Computed values

DD-PBE0 on HSE06 geometries gives an As dopant on a Si site neighboring a Si vacancy in 4H-SiC (4H polytype, charge -1, spin 1, on the quasi-cubic site of Si and the quasi-cubic site of Si, about C1 symmetry, nucleus: C with 3 Si at 1.83 to 1.84 Å, with the most spin) an isotropic ¹³C hyperfine coupling constant of 55.3 MHz, a b(¹³C) (where A∥ = a + 2b) of 28.0 MHz and a local spin population from Voronoi analysis of 0.644 electrons.